- SiHI₂N(CH₃)₂ + HI → SiI₃N(CH₃)₂ + H₂ protolysis transition state in the gas phase, along the singlet reaction coordinate: ωB97X-D3(BJ) interatomic distance of the nascent H-H bond 0.88 angstrom, Mayer bond index of the incipient H–H bond 0.48